DFT results

r2SCAN-D4/SMD//B3LYP-D4 run on wet-etch step in which HF and H3O⁺ in water jointly break the Si-N bond of the SiBN cluster model Si(NH2)3-NHBH2, 3 more waters included explicitly, 1 mol dm⁻³ etchant with its components already associated, proceeds associatively (remark: this method missed its lab check; the change with temperature is unreliable; probably overstates the barrier, as another protonated group would leave first; ωB97M-V's Si-N barriers are far below those from measured etch rates) finished: log10 of the Eyring rate per bond in s⁻¹ (80 °C, 1 mol/L of preassociated etchant) = -3.5
LAK + Boltzmann transport with a constant mean free path run on Zr-Rh compound Zr3Rh5 in Cmcm, No. 63, r2SCAN-optimized geometry with lattice parameters b < c < a (remark: not checked against measurements) finished: transverse orbital magnetoresistance Δρ/ρ (averaged over three axes, with field times mean free path at 100 T nm) = 1.7 %, transverse orbital magnetoresistance Δρ/ρ (averaged over three axes, with field times mean free path at 1000 T nm) = 34 %, longitudinal orbital magnetoresistance Δρ/ρ (averaged over three axes, with field times mean free path at 100 T nm) = 0.70 %, longitudinal orbital magnetoresistance Δρ/ρ (averaged over three axes, with field times mean free path at 1000 T nm) = 18 %
transition-state theory on ωB97M-V//r2SCAN+rVV10 run on hydroxylated monoclinic ZrO2 (-111) surface with a bridging OH density of 4.5 nm⁻², bis(ethylcyclopentadienyl)ruthenium adsorbed on a full inhibitor layer of acetic acid (bound by AcOH + OH* → C2H3O2* + H2O; 4.5 per nm²), less one molecule per cell,, 1.33 nm² supercell (remark: not checked against measurements; with estimated vibrations) finished: Arrhenius activation energy of molecular desorption (250 °C) = 1.22 eV, log10 of the rate constant of molecular desorption in s⁻¹ (150 °C) = 3.7, log10 of the rate constant of molecular desorption in s⁻¹ (250 °C) = 6.5, log10 of the rate constant of molecular desorption in s⁻¹ (350 °C) = 8.4
transition-state theory on HSE06-D3(BJ)//r2SCAN+rVV10 run on clean Si(001)-(2×1) with a subsurface Ga atom under the reaction site, reaction Si2H6(g) → Si2H5* + H* (dissociative adsorption) at the two atoms of one dimer (bare Si and bare Si), 2.36 nm² surface cell (remark: r2SCAN+rVV10 missed its lab check on barriers) finished: log10 of the rate constant of crossing the barrier in s⁻¹ (from the adsorbed state, 1000 °C) = 11.6